Calculated properties

Within EAM (force field), Mo$_{7}$W$_{5}$ in P2/m (-1% biaxial strain in the (001) plane) is found to have an energy relative to the unstrained cell of 5.003 meV/atom and a mean in-plane stress, positive in tension of -5.112 GPa. Within PET-OMat-S (machine-learned potential), TlAg$_{2}$KSe$_{2}$ in P$\bar{3}$m1 is found to have an energy of formation of -0.48 eV/atom. Within HISS, Au2CuGe4 in R-3m is found to have a density of states within about 0.2 eV of the Fermi level of 0.338 states/eV per atom. NiCoHfSi$_{2}$ in Cccm (+2.4% biaxial strain in the (001) plane) was studied in r²SCAN, where its volume equals 13.6 Å³/atom.